First-principles data

Compound, Space group, Method, Result
Ta3W5B7, Amm2, r²SCAN, incompressibility 327 GPa
Sc2O2Se, P6_3/mmc, r²SCAN, cell volume per atom 14 Å^3/atom
Ba2SrY4O9, R3, r²SCAN, Debye sound velocity 3.43 km/s; max. P-wave velocity V_P over all directions 6.34 km/s; speed of the slowest acoustic mode in its slowest direction 2.68 km/s; acoustic impedance Z (polycrystal) 31.4 MRayl; minimum lattice thermal conductivity at 300 K (Cahill model) 0.90 W m⁻¹ K⁻¹
Y2HgO2Cl4, P2_1, HSE06, theoretical electronic band gap 4.3 eV
Cs3NiO2(O2)2, P-1, r²SCAN+U, cell volume per atom 23 Å^3/atom
MnRh4Al3, Im-3m, PBE, theoretical density 8.34 g cm⁻³; energy relative to the most stable decomposition products -15 meV/atom; cohesive energy (E_coh) 5.52 eV/atom; density of states at the Fermi level 0.20 per eV per atom
caesium metaborate, Cmc2_1, HSE06, theoretical electronic band gap 5.5 eV
InTaS3I, Pc, r²SCAN+rVV10, theoretical density 5.15 g cm⁻³; energy relative to the most stable decomposition products 51 meV/atom; cohesive energy (E_coh) 4.52 eV/atom; density of states at the Fermi level 0.29 per eV per atom